ordered MoTe0.5Se1.5 (P3m1, trigonal); strained cells' levels (r2SCAN, without spin-orbit coupling); deformation potential constant E1 for electrons: 2.8 eV
MgW3N4 (Pm-3m, cubic); r2SCAN, from the Fermi surface; average plasma frequency ωp: 6.51 eV